Calculated properties

Within r2SCAN, a neutral O vacancy in CsSr2Nb3O10 (P4/mmm) is found to have a vacancy-induced Δμ_tot of 0.04 Bohr magnetons.

Within r2SCAN, Va(N)⁰ in Ta₄N₅ (I4/m, No. 87) is found to have a vacancy-induced Δμ_tot of 0.00 Bohr magnetons.

Within r2SCAN, Va(Al)⁰ in delta-lithium metaaluminate is found to have a vacancy-induced Δμ_tot of 2.98 Bohr magnetons.

Within r2SCAN, Va(Zn)⁰ in Pt₂CuZn (I4/mmm, No. 139) is found to have a vacancy-induced Δμ_tot of 0.00 Bohr magnetons.